a layer of atomic O on the stepped Rh(211) surface, 5.6 O atoms/nm² by BEEF-vdW on rescaled rev-vdW-DF2 geometries (remark: the same calculation in rev-vdW-DF2 missed its lab check on pure metals) → average O adsorption energy referenced to gaseous H$_{2}$O less H$_{2}$, negative if exothermic 0.47 eV
dissociation of adsorbed SiHCl$_{3}$ into SiHCl$_{2}$* and Cl* on Si-terminated TaSi$_{2}$(10$\bar{1}$2) bearing 7.9 CH$_{3}$O per nm², cell cross-section 1.53 nm^2 by harmonic transition-state theory on rev-vdW-DF2 (remark: this method missed its lab check on clean surfaces' barriers; the surface itself rearranges; the layer rearranges into a lower form than its reference; an adsorbed state may be short-lived; the layer has a lower arrangement that the search missed; counts from the reactant's rearranged layer; the top may be too high, as its layer is in a higher form than the reactant's; the search may have missed a lower arrangement of the layer; may include a further rebuilding of the surface; the barrier may be too low, as DFT didn't follow the whole path) → base-10 logarithm of the forward reaction rate constant in s⁻¹ at 200 °C 4.3, base-10 logarithm of the forward reaction rate constant in s⁻¹ at 300 °C 5.9, base-10 logarithm of the forward reaction rate constant in s⁻¹ at 400 °C 7.0
HCO adsorbed on Ru(10-15) precovered with 5.9 C2H5 per nm², 1.35 nm² cell by rev-vdW-DF2 (remark: the layer rearranges into a higher form than its reference, and a lower one may exist; the layer has a lower arrangement that the search missed; the search may have missed a lower arrangement of the layer) → closest C(ads)–Ru(surf) contact 2.06 angstrom, closest H(ads)–Ru(surf) contact 1.86 angstrom, closest O(ads)–Ru(surf) contact 2.19 angstrom, d_C–H of the adsorbed species 1.21 angstrom, d_C–O of the adsorbed species 1.36 angstrom
amorphous oxide with a metal composition of In:Ga:Zn = 2:3:1, In atom (bonded to 5 O; to 6 O without the defect; 3.95 Å from the defect) at an O vacancy holding two H (charge +2; as one H on metal and a hydroxyl; the missing O was bonded to 1 In and 2 Ga; nearest metals Ga at 1.8 Å, In at 2.2 Å, Ga at 2.5 Å, Ga at 3.4 Å and Ga at 3.8 Å) by HSE06 on r²SCAN geometries (remark: such values missed their lab check, which had only other elements; a learned potential made the glass) → ¹¹⁵In NQCC (C_Q) -127 MHz
α-Al2O3 [R-3c], Mg on Al's site next to Zn on Al's site, charge +1, spin 3/2, about C1 symmetry, nucleus: Zn with 5 O at 1.90 to 2.07 Å, part of the defect, 5.62 Å from the atom with the most spin by DD-PBE0 on HSE06 geometries (remark: the isotropic part lacks core polarization) → a$_{iso}$(⁶⁷Zn) -39.1 MHz, axial component (A∥ − A$_{iso}$)/2 of the ⁶⁷Zn hyperfine tensor -4.79 MHz
amorphous In-Ga-Zn oxide (In:Ga:Zn = 1:1:4), O atom (bonded to 2 Ga and 2 Zn; 3.85 Å from the defect) at interstitial H (charge -1; as a hydroxyl; nearest metals Zn at 2.3 Å, Zn at 2.5 Å, Zn at 2.5 Å, Zn at 2.6 Å and Ga at 2.9 Å) by LAK on r²SCAN geometries (remark: such values missed their lab check; a learned potential made the glass; it may ionize in a larger cell; metals trap two of the electrons, and in HSE06 such forms are almost never as stable as charge +1; includes a lasting rearrangement of the glass; the sign means little, as η is near 1) → C_Q(¹⁷O) 2.19 MHz
0.25 ML O(fcc)/Ir(111)-(2×2), Br atom (bonded to Si, and to Ir of the surface; one of 3 alike) of intact adsorbed SiBr4, coverage 0.98 × 10¹⁴ cm⁻² by r²SCAN ΔSCF on r²SCAN+rVV10 geometries (remark: not checked against measurements; at best metastable, as a reacted form is lower) → Br 3d5/2 binding energy shift relative to Br bonded to Si in gas-phase SiBr$_{4}$ (work function of the adsorbate-free surface added) -2.21 eV, Br 3d5/2 BE shift, initial-state part (adsorbate-free surface WF added, reference: Br bonded to Si in gas-phase SiBr$_{4}$) 0.61 eV, electronic relaxation part of the work-function-corrected bromine 3d5/2 XPS shift vs. Br attached to Si in SiBr$_{4}$ vapour (Φ of the adsorbate-free surface added) -2.82 eV
reaction in water in which HOCl oxidizes the Si–H bond of Si(SiH$_{3}$)$_{3}$–H (a molecular model of silicon), one-step oxidation, [etchant] = 1 M, 3 extra explicit H2O by B3LYP-D4/C-PCM (remark: this method missed its lab check; only the oxidant's O transfer was searched, and its Cl transfer may be much faster) → G(top) − G(bottom) at 25 °C for the two points that set the ωB97M-V barrier 114.8 kJ mol⁻¹
amorphous oxide with a metal composition of In:Ga:Zn = 3:2:1, O atom (neighbours In at 2.01 Å (which has 5 O), In at 2.11 Å (5 O), In at 2.19 Å (5 O); 2.63 Å from the defect) at an O vacancy (charge +2; the missing O was bonded to 3 In and 1 Ga; nearest metals In at 2.3 Å, In at 2.4 Å, Ga at 2.4 Å, In at 2.5 Å and Ga at 3.7 Å), broadening = 1 eV, energy calibrated to expt. ZnO peak by LAK with a full core hole on r²SCAN geometries (remark: such values missed their lab check; a learned potential made the glass) → E$_{onset}$ (O K-edge, σ = 0.25 Mb) 530.28 eV, O K-edge XAS centroid (528–548 eV) 538.28 eV, photon energy of the 1st of 4 absorption maxima at the oxygen K edge 530.6 eV, energy position of oxygen K-edge XANES peak 2 of 4 532.7 eV, O K-edge absorption peak energy (3rd of 4 peaks) 539.9 eV, location of the 4th of 4 maxima in the O K-edge absorption cross-section 544.9 eV
alpha-cristobalite SiO$_{2}$ (101) surface carrying 4.9 × 10¹⁴ single silanols/cm², band of the bend of OH bonded to Hf (2 modes per cell) at the reacting site before the step Hf-O-H* + Zr(NMe2)4 → Hf-O-Zr(NMe2)3* + HNMe2 (earlier: HfCl4 binds at O-H and loses Cl as HCl, then H2O replaces the grafted group's Cl with OH, releasing HCl (three times)), supercell cross-section 1.6 nm² by DFT (PBEsol) (remark: not checked against measurements; less sure, as it couples to atoms that were held; rough, from few k-points) → IR intensity per cell summed over both in-plane directions 600 km/mol
adsorbate-free Co(0001), Ru atom (bonded to 7 C, and to Co of the surface) of intact adsorbed tricarbonyl(1,3-cyclohexadiene)ruthenium, coverage 1.19 × 10¹⁴ cm⁻² by r²SCAN ΔSCF on r²SCAN+rVV10 geometries (remark: not checked against measurements; less sure for a transition metal in a compound) → core-level Ru 3d5/2 binding-energy shift (relative to Ru bonded to 7 C in gaseous Ru(chd)(CO)3, after adding the adsorbate-free surface's work function) -1.92 eV, initial-state part of the Ru 3d5/2 shift (relative to Ru bonded to 7 C in gaseous Ru(chd)(CO)3, after adding the adsorbate-free surface's work function) 0.60 eV, final-state (screening) part of the Ru 3d5/2 shift (relative to Ru bonded to 7 C in gaseous Ru(chd)(CO)3, after adding the adsorbate-free surface's work function) -2.52 eV
Si(110):F (1 F per top Si), etch step H(g) → H (on the site's own Si), with none of the surface's bonds parted (the first reaction of H• near the Si-Si chain bond of (*Si)(*SiF)2SiF), supercell cross-section 1.25 nm² by HSE06-D3(BJ)//r²SCAN+rVV10 (remark: its k-points omit Γ, so the gap may be too wide) → calculated electronic band gap of the thin slab prior to the step, with surface states included 2.43 eV, highest occupied level of the slab relative to the vacuum level before reaction -7.38 eV, lowest unoccupied orbital energy of the initial slab on the absolute vacuum scale -4.95 eV, calculated E$_{g}$ of the thin slab with adsorbed products, surface states included 0.95 eV
V_O–H complex near the m-HfO$_{2}$(001)/a-SiO$_{2}$ interface, distance to interface 2 = 0.8 Å, in m-HfO$_{2}$ by HSE06 hybrid DFT (remark: one site in one model; a metastable level; the passivant doesn't stay bonded at the defect; includes a wider rearrangement of the stack; its depth differs with its charge; this method missed its lab check) → +3/+2 transition energy with respect to the valence-band top of monoclinic HfO$_{2}$ 3.85 eV
cubic Al$_{3}$GaP$_{4}$ [P$\bar{4}$3m, no. 215], chromium interstitial defect ($\mathrm{Cr_{i}}$), alloy with an ordered atomic arrangement by r2SCAN meta-GGA → Bader charge of the Cr atom in charge state +2 0.95 e, Bader charge of the Cr atom in charge state +1 0.78 e, Bader charge of the Cr atom in charge state 0 0.71 e
tetragonal ZrSiO$_{4}$ (zirconium orthosilicate) [I4$_{1}$/amd, no. 141], fluorine–vacancy defect pair ($\mathrm{F_{O}}$–$\mathrm{Vac_{O}}$), charge 0, spin 1/2, about Cs symmetry, nucleus: Si with 2 O at 1.68 Å, with the most spin by PBEsol on HSE06 geometries (remark: this charge is never the stable one) → atomic spin population (Voronoi partitioning) 0.323 electrons
m-hafnium dioxide, lanthanum–hydrogen defect pair ($\mathrm{La_{Hf}}$–$\mathrm{H_{i}}$), ground-state structure at each charge state q by DD-r²SCAN (remark: not checked against measurements) → (0/-2) CTL above the VBM 4.64 eV, dε(0/-2)/dP, referenced to the VBM 11 meV/GPa, linear pressure coefficient of E$_{CBM}$ − ε(0/-2) -3 meV/GPa